First-principles data

| compound | space group | theory | refractive index at 589 nm (along b) | refractive index at 589 nm (at 26° from a) | refractive index at 589 nm (at 23° from c) |
|---|---|---|---|---|---|
| C18H38N4O7 | C2 | r2SCAN+rVV10 shifted to the HSE06 gap | 1.56 | 1.57 | 1.61 |